First-principles data

## methyl-terminated amorphous SiO<sub>2</sub> with residual OH (2.8 Si-CH<sub>3</sub> and 1.4 OH per nm²), a model of SiOCH, reaction O-[C3H9Si]* + TiI4 → O-TiI3* + [C3H9Si]I at a full inhibitor layer of (dimethylamino)trimethylsilane (bound by SiMe3(NMe2) + H* → SiC3H9* + C2H7N; 0.7 per nm²), 1.45 nm² supercell
optB88-vdW//r2SCAN+rVV10 results
remark: not checked against measurements; one patch of a glass that a learned potential made; the slab may have a lower form
transition-state energy (relative to the separated reactants): 1.42 eV
activation barrier (from the adsorbed state): 2.25 eV
reaction energy (from the separated reactants to the adsorbed products): -0.68 eV
reaction energy (from the separated reactants to the separated products): -0.03 eV

## bare W(110), reaction MoO2(acac)2 → C10H13MoO6* + H* (by C-H scission; MoO2(acac)2 = bis(acetylacetonato)dioxomolybdenum) at a full inhibitor layer of bis(dimethylamino)dimethylsilane (bound by SiMe2(NMe2)2 → SiC4H12N* + C2H6N*; 1.3 per nm²), 1.48 nm² cell
r2SCAN+rVV10 results
remark: the inhibitors move aside, over an unknown barrier
Bader charge of the reacting C atom at the transition state: -0.16 e

## Cu (111), bare, SiH3(NSi2H6) adsorbed on a full inhibitor layer of butanethiol (bound by BuSH → C4H9S* + ½ H2; 6.1 per nm²), 1.48 nm² supercell
rev-vdW-DF2//r2SCAN+rVV10 results
remark: not checked against measurements
molecular adsorption energy (negative if bound): -0.32 eV

## amorphous WO<sub>3</sub> with 4.1 OH/nm² (model of the native oxide on W), reaction C4H10O3P* + H2 → BuPO3H2 + H* at a full inhibitor layer of butylphosphonic acid (bound by BuPO3H2 + OH* → PC4H10O3* + H2O; 1.4 per nm²), 1.46 nm² supercell
r2SCAN+rVV10 results
remark: one patch of a glass that a learned potential made
H-O distance at the transition state (a bond that the reaction forms): 1.19 Å
H-W distance at the transition state (a bond that the reaction forms): 2.00 Å
H-H distance at the transition state (a bond that the reaction breaks): 0.99 Å
O-W distance at the transition state (a bond that the reaction breaks): 2.03 Å
lower bound on the transition state's imaginary frequency: 793 cm-1
zero-point correction to the transition-state energy (relative to the separated reactants): 0.13 eV

## clean TiN(100), MoCl5 adsorbed on a full inhibitor layer of phenol (bound by phenol → C6H5O* + ½ H2; 5.6 per nm²), less one molecule per cell,, A = 1.78 nm², P = 10 Pa
transition-state theory on optB88-vdW//r2SCAN+rVV10 results
remark: not checked against measurements; each molecule is taken to wait as the bound ion; its electronic state is in doubt; the adsorbed precursor has a lower state, perhaps behind a barrier; the adsorbed precursor is ionized, so this holds only at about one per cell; with estimated vibrations
log10 of the equilibrium fractional coverage by the intact molecule, ignoring reactions (400 °C): -0.2

## wurtzite CoO(0001) with 5.7 bridging OH per nm² (a model of cobalt's native oxide), reaction O-[C6H11]* + MoCl5 → O-MoCl4* + [C6H11]Cl* at a full inhibitor layer of 3-hexyne (bound by hexyne + H* → C6H11*; 2.8 per nm²), less one molecule per cell,, 1.40 nm² cell
r2SCAN+rVV10 results
remark: an unconfirmed saddle; its electronic state is in doubt
reacting C-Cl distance at the transition state: 1.90 Å
reacting Mo-O distance at the transition state: 1.94 Å
reacting C-O distance at the transition state: 1.92 Å
reacting Mo-Cl distance at the transition state: 2.61 Å

## a-HfO<sub>2</sub> with an OH site density of 6.7 sites/nm², reaction O-H* + HfCl4 → O-HfCl3* + HCl at a full inhibitor layer of butanoic acid (bound by nPrCOOH + OH* → C4H7O2* + H2O; 5.0 per nm²), 1.19 nm² supercell
HSE06-D3(BJ)//r2SCAN+rVV10 results
remark: not checked against measurements; a lower path may exist; from a constrained structure, not a true saddle; one patch of a glass that a learned potential made
transition-state energy (relative to the separated reactants): 2.74 eV
activation barrier (from the adsorbed state): 3.29 eV
shift of the transition-state energy by the inhibitor (inhibited less uninhibited surface, each at its best site): 4.50 eV

## Si(100)-(2×1), with one H on each dimer atom, carrying the product of MoOCl4 → MoOCl3* + Cl* (opening one of the surface's Si-Si bonds), H2 adsorbed, A = 1.18 nm², P = 10 Pa
transition-state theory on rev-vdW-DF2//r2SCAN+rVV10 results
remark: not checked against measurements; the precursor's own reaction is doubtful
log10 of the equilibrium fractional coverage by the intact molecule, ignoring reactions (250 °C): -7.8

## bare Ru(0001), reaction HfCp2Me2 → C12H15Hf* + H* (by C-H scission; HfCp2Me2 = bis(cyclopentadienyl)dimethylhafnium) at a full inhibitor layer of aniline (bound by aniline → C6H6N* + ½ H2; 1.9 per nm²), less one molecule per cell,, 1.57 nm² cell
r2SCAN+rVV10 results
reacting C-H distance at the transition state: 1.39 Å
reacting H-Ru distance at the transition state: 1.67 Å
reacting C-Ru distance at the transition state: 2.11 Å

## amorphous MoO3 with 4.1 OH per nm² (a model of molybdenum's native oxide), reaction [C5H4N]H* + Ru(EtCp)2 → [C5H4N]Ru(EtCp)* + EtCpH (Ru(EtCp)2 = bis(ethylcyclopentadienyl)ruthenium) at a full inhibitor layer of pyridine (bound by pyridine → C5H4N* + H*; 2.0 per nm²), 1.46 nm² cell, gas at 10 Pa
transition-state theory on optB88-vdW//r2SCAN+rVV10 results
remark: not checked against measurements; a structure isn't fully relaxed; from a constrained structure, not a true saddle; its electronic state is in doubt; one patch of a glass that a learned potential made; the separated products may be too high; with estimated vibrations
log10 of the net rate per site in s⁻¹, ignoring competing reactions (150 °C): -22.7
log10 of the net rate per site in s⁻¹, ignoring competing reactions (250 °C): -17.9
log10 of the net rate per site in s⁻¹, ignoring competing reactions (350 °C): -15.0

## amorphous Al2O3 with 7.2 OH per nm², carrying the product of O-H* + MoO2Br2 → O-MoO2Br* + HBr, H2 adsorbed, 1.11 nm² cell
r2SCAN+rVV10 results
remark: one patch of a glass that a learned potential made; the slab has a lower form
change in the cell's dipole moment on adsorption (positive if its positive end points outward): 0.01 e Å
zero-point correction to the adsorption energy: 0.07 eV
harmonic entropy of adsorption (250 °C, 1 bar): -80 J/(mol K)

## Pt (111), bare, reaction Ru(dmpd)2 → C14H21Ru* + H* (by C-H scission; Ru(dmpd)2 = bis(2,4-dimethylpentadienyl)ruthenium), A = 1.07 nm², P = 10 Pa
transition-state theory on rev-vdW-DF2//r2SCAN+rVV10 results
remark: this method missed its lab check on sticking probabilities; a higher saddle may lie on the way; its electronic state is in doubt
log10 of the reverse rate constant in s⁻¹ (250 °C): 6.8
log10 of the reaction probability per collision (250 °C): 0.0

## distorted cubic TaN(100), bare, dicarbonyl(cyclopentadienyl)(ethyl)ruthenium adsorbed, 1.54 nm² supercell
r2SCAN+rVV10 results
remark: not checked against measurements; a structure isn't fully relaxed; the ideal slab's distortion is peculiar to this cell
molecular adsorption energy (negative if bound): -2.98 eV

## Mo (110), bare, reaction C5H13O2Si* + H2 → C5H14O2Si + H* at a full inhibitor layer of trimethoxy(propyl)silane (bound by Si(nPr)(OMe)3 → SiC5H13O2* + CH2O* + ½ H2; 2.0 per nm²), A = 1.54 nm², P = 10 Pa
transition-state theory on rev-vdW-DF2//r2SCAN+rVV10 results
remark: r2SCAN+rVV10 missed its lab check on layers' densities and losses; with estimated vibrations
Arrhenius activation energy of desorption of the gaseous product (250 °C): 1.45 eV
log10 of the rate constant of desorption of the gaseous product in s⁻¹ (250 °C): 7.2

## disordered RuO<sub>2</sub> on Ru(0001) with an OH density of 3.8 nm⁻² (ruthenium native-oxide model), reaction AlMe3 → C3H8Al* + H* (by C-H scission; AlMe3 = trimethylaluminium), 1.57 nm² supercell
r2SCAN+rVV10 results
remark: one patch of a glass that a learned potential made; other bonds change too; the reference surface relaxed to a lower form
length of the new H-O bond in the product: 0.97 Å

## pristine NiSi(010) in the Pnma setting, where b is the smallest lattice parameter, MoO2Cl2 adsorbed on a full inhibitor layer of butanethiol (bound by BuSH → C4H9S* + H*; 4.4 per nm²), 1.13 nm² supercell
rev-vdW-DF2//r2SCAN+rVV10 results
remark: not checked against measurements; the slab has a lower form
molecular adsorption energy (negative if bound): -0.72 eV

## hydroxylated hexagonal La2O3(0001), with 10.0 OH per nm², tetrakis(dimethylamido)hafnium adsorbed on a full inhibitor layer of butanethiol (bound by BuSH + OH* → C4H9S* + H2O; 5.8 per nm²), 1.20 nm² cell
transition-state theory on ωB97M-V//r2SCAN+rVV10 results
remark: not checked against measurements; the slab has a lower form; the surface has many forms, and lower ones may exist; with estimated vibrations
log10 of the rate constant of molecular desorption in s⁻¹ (150 °C): 12.1

## amorphous Si<sub>3</sub>N<sub>4</sub>, surface groups: 4.3 NH<sub>2</sub>/nm² + 4.3 NH/nm², reaction N-H* + Cu(hfac)2 → N-Cu(hfac)* + Hhfac (Cu(hfac)2 = bis(hexafluoroacetylacetonato)copper), 2.33 nm² supercell
HSE06-D3(BJ)//r2SCAN+rVV10 results
remark: not checked against measurements; its edge-sharing tetrahedra may be unusually reactive; one patch of a glass that a learned potential made; the slab has a lower form
reaction energy (from the separated reactants to the adsorbed products): -0.31 eV
reaction energy (from the separated reactants to the separated products): 0.46 eV
desorption energy of the gaseous product: 0.77 eV